intermetallic MgHfNb2 [Pmm2, orthorhombic] (P = 8 GPa) was studied in DFT (LDA), where its electronic DOS in a window of about ±0.2 eV centered on the Fermi energy equals 1.031 states/eV per atom.

Within revTPSS, AgNS2 [Imm2, orthorhombic] (remark: doubtful) is found to have an electronic DOS in a window of about ±0.2 eV centered on the Fermi energy of 0.402 states/eV per atom.

Pt2CuAl5 [Pm] was studied in DFT-PBE, where its electronic DOS in a window of about ±0.2 eV centered on the Fermi energy equals 0.282 states/eV per atom.

calcium nitride (Ca2N) [R-3m, rhombohedral] was studied in TPSS, where its electronic DOS in a window of about ±0.2 eV centered on the Fermi energy equals 0.301 states/eV per atom and its average electron speed at the Fermi level equals 4.588 10⁵ m/s.

TiAl3-type VPd3 was studied in DFT-PBE (remark: not the ground state), where its electronic DOS in a window of about ±0.2 eV centered on the Fermi energy equals 0.819 states/eV per atom, its average electron speed at the Fermi level equals 2.952 10⁵ m/s, its DOS spin polarization near EF equals 27.04 % and its highest spin magnetic moment among all atomic sites equals 0.437 μ_B.

Within WC, RuCo [R-3m] (+1.8% shear strain between [11-20] and [1-100]) (remark: not the ground state) is found to have an electronic DOS in a window of about ±0.2 eV centered on the Fermi energy of 1.386 states/eV per atom, an average electron speed at the Fermi level of 4.038 10⁵ m/s, a DOS spin polarization near EF of -5.04 % and a highest spin magnetic moment among all atomic sites of 0.876 μ_B.

Within PBE+SOC, B2 NiAl [Pm-3m] is found to have an electronic DOS in a window of about ±0.2 eV centered on the Fermi energy of 0.430 states/eV per atom.

CePt2Si2 [P4/nmm] was studied in DFT-PBE (remark: doubtful), where its electronic DOS in a window of about ±0.2 eV centered on the Fermi energy equals 1.090 states/eV per atom.

hafnium vanadium oxide (HfVO4) [Cmmm, orthorhombic] (P = 4 GPa) was studied in DFT-PBEsol, where its electronic DOS in a window of about ±0.2 eV centered on the Fermi energy equals 0.570 states/eV per atom, its DOS spin polarization near EF equals 99.99 % and its highest spin magnetic moment among all atomic sites equals 1.010 μ_B.

hafnium cobalt nickel silicide (Hf2CoNi3Si4) [C222, orthorhombic] (uniaxially strained by -3% along [100]) was studied in DFT-PBEsol, where its electronic DOS in a window of about ±0.2 eV centered on the Fermi energy equals 0.584 states/eV per atom, its DOS spin polarization near EF equals 7.05 %, its highest spin magnetic moment among all atomic sites equals 0.304 μ_B, its total energy per atom referenced to zero strain equals 9.200 meV per atom and its uniaxial tensile stress (negative in compression) equals -7.704 GPa.

B2 PtMn was studied in DFT-r2SCAN (remark: not the ground state; doubtful), where its electronic DOS in a window of about ±0.2 eV centered on the Fermi energy equals 0.529 states/eV per atom, its average electron speed at the Fermi level equals 5.328 10⁵ m/s and its DOS spin polarization near EF equals -43.96 %.

Within GFN1-xTB (tight binding), niobium tungsten sulfide (NbWS4) [P-6m2, hexagonal] is found to have an electronic DOS in a window of about ±0.2 eV centered on the Fermi energy of 0.740 states/eV per atom.